Calculated properties

| formula | symmetry | case | theory | remark | result |
|---|---|---|---|---|---|
| rhombohedral perovskite LaAlO3 | - | point defect Ca_La, ground-state configuration in each charge state | HSEsol | rough, as the host's stress is far from linear; the supercell may bias an open shell's anisotropy; not checked against measurements | lowest principal value of the elastic dipole (positive if it expands the crystal) (charge +1, Fermi level at the valence band top) -13.4 eV; middle principal value of the elastic dipole (positive if it expands the crystal) (charge +1, Fermi level at the valence band top) 1.8 eV; highest principal value of the elastic dipole (positive if it expands the crystal) (charge +1, Fermi level at the valence band top) 5.8 eV |
| 4H-SiC | P63mc | (B_Si + Cl_C) complex, ground-state configuration in each charge state | DD-r2SCAN | not checked against measurements | relaxation volume (charge +2, Fermi level at the valence band top) 3.5 Å³; relaxation volume (charge +2, Fermi level at the conduction band bottom) 4.5 Å³; slope of the formation energy with tensile biaxial strain in the (001) plane (charge +2, Fermi level at the valence band top) -189 meV/%; slope of the formation energy with tensile strain under uniaxial stress along [100] (charge +2, Fermi level at the valence band top, minimum over orientations) -96 meV/%; slope of the formation energy with tensile strain under uniaxial stress along [100] (charge +2, Fermi level at the valence band top, maximum over orientations) -34 meV/% |
| V_O with added N near the a-SiO2/a-InGaZnO4 interface | - | 2.2 Å into the a-InGaZnO4 from interface 2 | HISS | one site in one model; the defect moves or rebonds away from this site; an unsure charge correction; a lower structure may be missing; includes a wider rearrangement of the stack; not checked against measurements | binding energy (positive if bound) relative to a free N atom (charge +2 before and after) 2.05 eV |
| O vacancy near the interface of SiO2 on relaxed Si0.25Ge0.75(001) | - | at a depth of 1.6 Å in amorphous SiO2 from interface 2, 2-fold coordinated by Si | DFT-HSE06 | one site in one model; this method missed its lab check | effective correlation energy U (charge +1) -2.33 eV |